First-principles data

formula  symmetry  case  theory  remark  average volume per atom [Å³/atom]
FePtNi2N  P4/mmm  -  DFT-PBEsol  not the ground state  10.7
LiNbO3-type ZnTiO3  R3c  -1.6% uniaxial strain along [1-100]  rigid-ion Morse (force field)  -  10.0
In4NP2As  Pmm2  -  PET-OMAD-S (machine-learned potential)  -  23.2
ordered Sn0.125Ge0.25Si0.625  P-42m  +1% [001] uniaxial strain  LAK  -  23.3
HfTaNbC2  Imm2  biaxial ε∥ = -2%, (001) plane  MACE-MPA-0 (machine-learned potential)  -  13.4
FrLuO2  P63/mmc  -  DFT-PBEsol  -  17.9
Au2PdCuIn2  P-4m2  -  DFT-PBEsol  -  19.6
MgGa2GeN4  Pm  -  rSCAN  -  11.6
TiNb2  I4/mmm  -  DFT-PBEsol  -  17.1
GaAl3As3Sb  P3m1  biaxial ε∥ = +1.2%, (0001) plane  B1WC  -  24.4
ordered Cd0.25Zn0.75Te  P-4m2  -  r2SCAN+D4  -  29.8
Ti4Mo  I4/m  -  SevenNet-l3i5 (machine-learned potential)  -  16.6